Computed values

YMn₆Ge₆ (yttrium manganese germanide) in #191, (101̄1) surface plane, film thickness 11.6 Å
functional: LDA
density of states N(E) averaged over approximately E_F ± 0.2 eV: 0.693 states/eV per atom
near-E_F spin polarization: -11.85 %
maximum site-projected spin moment: 3.796 Bohr magnetons

Ti3Rh in Cmcm
functional: vdW-DF3-opt1
density of states N(E) averaged over approximately E_F ± 0.2 eV: 1.007 states/eV per atom

intermetallic Y₆Rh₅Ga (001) in #71, film thickness 14.5 Å
functional: r2SCAN+rVV10
remark: doubtful
density of states N(E) averaged over approximately E_F ± 0.2 eV: 0.647 states/eV per atom

Co₂AlSi (cobalt aluminum silicide), (110)-cut slab, ~8 Å thick, indexed on the ordered crystal's axes, outermost Al replaced by Ga
functional: HSE06
density of states N(E) averaged over approximately E_F ± 0.2 eV: 0.290 states/eV per atom
near-E_F spin polarization: 19.37 %
maximum site-projected spin moment: 1.239 Bohr magnetons

intermetallic MgGa₂ (110) in #139, film thickness 6.4 Å
functional: r2SCAN
remark: doubtful
density of states N(E) averaged over approximately E_F ± 0.2 eV: 0.369 states/eV per atom

intermetallic ScZr₅Rh₆ (010) in #65, film thickness 20.7 Å
functional: HSE06
density of states N(E) averaged over approximately E_F ± 0.2 eV: 0.625 states/eV per atom

Sc2ZrNiAu2Al3, (010) film, about 12 Å thick ({10-10} on the underlying hexagonal axes), with Cu for the outermost Au
functional: HSE12s
density of states N(E) averaged over approximately E_F ± 0.2 eV: 0.497 states/eV per atom

CsPtF₆ (cesium platinum fluoride) in #166, (112̄0) surface plane, film thickness 4.0 Å
functional: PBEsol
density of states N(E) averaged over approximately E_F ± 0.2 eV: 1.894 states/eV per atom

intermetallic VCrFe₂ (110) in #216, film thickness 8.0 Å
functional: AM05
remark: doubtful
density of states N(E) averaged over approximately E_F ± 0.2 eV: 1.089 states/eV per atom
near-E_F spin polarization: 7.37 %
maximum site-projected spin moment: 2.029 Bohr magnetons

cubic Al₃Ti (111), film thickness 6.8 Å
functional: r2SCAN
density of states N(E) averaged over approximately E_F ± 0.2 eV: 0.515 states/eV per atom

Ba₃In₄Ge₂ (barium indium germanide) in #12
functional: PBEsol
density of states N(E) averaged over approximately E_F ± 0.2 eV: 0.269 states/eV per atom
Hill shear modulus: 18.73 GPa
Hill Young's modulus E_H: 47.19 GPa
Poisson's ratio (Voigt–Reuss–Hill average): 0.260
aggregate compressional wave velocity V_P: 3.058 km s⁻¹
transverse sound velocity v_t of the polycrystalline aggregate: 1.743 km s⁻¹

intermetallic YScIr (010) in #62, film thickness 12.7 Å
functional: HSE06
density of states N(E) averaged over approximately E_F ± 0.2 eV: 0.611 states/eV per atom

intermetallic Ti₂TaMn₃ (110) in #123, film thickness 8.4 Å
functional: WC
remark: doubtful
density of states N(E) averaged over approximately E_F ± 0.2 eV: 1.050 states/eV per atom
near-E_F spin polarization: -47.40 %
maximum site-projected spin moment: 2.575 Bohr magnetons

Y₂Fe₂CSn₂ (010) in #12, film thickness 6.1 Å
functional: r2SCAN
density of states N(E) averaged over approximately E_F ± 0.2 eV: 0.467 states/eV per atom
near-E_F spin polarization: 21.77 %
maximum site-projected spin moment: 2.776 Bohr magnetons

intermetallic TaCo₃ (0001) in #194, film thickness 10.3 Å
functional: PBEsol
density of states N(E) averaged over approximately E_F ± 0.2 eV: 0.843 states/eV per atom
near-E_F spin polarization: -56.85 %
maximum site-projected spin moment: 1.152 Bohr magnetons

TaRb₂F₂Br₄ (110) in #12, film thickness 11.9 Å
functional: vdW-DF2
density of states N(E) averaged over approximately E_F ± 0.2 eV: 0.529 states/eV per atom

Ta5Mn4Rh in P4/mmm, (101) surface, 11.8 Å film
functional: PBEsol
remark: doubtful: two programs disagree under PBEsol
density of states N(E) averaged over approximately E_F ± 0.2 eV: 0.730 states/eV per atom
maximum site-projected spin moment: 3.101 Bohr magnetons

intermetallic Ti₂VMo₂, (0001)-cut slab, ~14 Å thick, indexed on the ordered crystal's axes, outermost Ti replaced by Sc
functional: PBEsol
density of states N(E) averaged over approximately E_F ± 0.2 eV: 1.110 states/eV per atom

Sr₂Ag₂Ge (strontium silver germanide) in #15, (010) surface plane, film thickness 6.0 Å
functional: r2SCAN
density of states N(E) averaged over approximately E_F ± 0.2 eV: 0.649 states/eV per atom

intermetallic La₂PtGa in #11
functional: r2SCAN+SOC
density of states N(E) averaged over approximately E_F ± 0.2 eV: 0.801 states/eV per atom

Rh5Ni, (110) film, about 8 Å thick ({100} on the underlying cubic axes), with Pt for the outermost Ni
functional: optB88-vdW
density of states N(E) averaged over approximately E_F ± 0.2 eV: 1.964 states/eV per atom

Ta₂NbSi₂ (tantalum niobium silicide) in #127
functional: WC
density of states N(E) averaged over approximately E_F ± 0.2 eV: 0.616 states/eV per atom

intermetallic Pt₈Pd (110) in #139, film thickness 5.9 Å
functional: r2SCAN+SOC
density of states N(E) averaged over approximately E_F ± 0.2 eV: 1.672 states/eV per atom

MgRh2Zn3 in P21/m, (010) surface, 6.0 Å film
functional: AM05
density of states N(E) averaged over approximately E_F ± 0.2 eV: 0.407 states/eV per atom

Sc₆Te₂Se (010) in #12, film thickness 7.6 Å
functional: SCAN+rVV10
density of states N(E) averaged over approximately E_F ± 0.2 eV: 1.021 states/eV per atom

intermetallic MnCoGa (110) in #107, film thickness 6.3 Å
functional: r2SCAN
density of states N(E) averaged over approximately E_F ± 0.2 eV: 0.393 states/eV per atom
near-E_F spin polarization: -17.89 %
maximum site-projected spin moment: 3.825 Bohr magnetons

intermetallic Ag₈Cu, (100)-cut slab, ~9 Å slab cut parallel to {731} of the cubic parent structure, with Pd occupying the outermost Ag sites
functional: PBEsol
density of states N(E) averaged over approximately E_F ± 0.2 eV: 0.336 states/eV per atom

intermetallic Fe₃Pt₂, (001)-cut slab, ~9 Å slab cut parallel to {100} of the cubic parent structure, with Co occupying the outermost Fe sites
functional: LDA
density of states N(E) averaged over approximately E_F ± 0.2 eV: 1.462 states/eV per atom
near-E_F spin polarization: -73.40 %
maximum site-projected spin moment: 2.785 Bohr magnetons

intermetallic CaCu₂In in #51
functional: r2SCAN
density of states N(E) averaged over approximately E_F ± 0.2 eV: 0.395 states/eV per atom

Pt2Cu in I4/mmm, (001) surface, 22.3 Å film
functional: r2SCAN
density of states N(E) averaged over approximately E_F ± 0.2 eV: 1.222 states/eV per atom

intermetallic V₄Cr₃ (010) in #8, film thickness 4.3 Å
functional: HSE06
density of states N(E) averaged over approximately E_F ± 0.2 eV: 0.658 states/eV per atom

ZrOsAs (zirconium osmium arsenide) in #189
functional: r2SCAN+SOC
density of states N(E) averaged over approximately E_F ± 0.2 eV: 0.551 states/eV per atom